| crystal | symmetry | method | remark | highest zone-center phonon frequency [cm-1] |
|---|---|---|---|---|
| In$_{4}$P$_{3}$Sb | Amm2 | SevenNet-l3i5 (machine-learned potential) | without LO-TO splitting | 313 |